Computed values

4H-CSi (P63mc, hexagonal), tin atom occupying a silicon lattice site (SnSi), 4H, hexagonal silicon site, neutral charge state, defect density 1e20 cm⁻³ by PBEsol (partly with r²SCAN force constants) + T-matrix and Boltzmann transport (remark: the same calculation in r2SCAN missed its lab check; from a small supercell, whose images affect the defect strongly) => average mass-only phonon-defect scattering rate at 2 THz 1.1 ns⁻¹, average mass-only phonon-defect scattering rate at 3 THz 9.4 ns⁻¹, average mass-only phonon-defect scattering rate at 4 THz 75 ns⁻¹, average mass-only phonon-defect scattering rate at 6 THz 250 ns⁻¹, average mass-only phonon-defect scattering rate at 8 THz 70 ns⁻¹, average mass-only phonon-defect scattering rate at 12 THz 62 ns⁻¹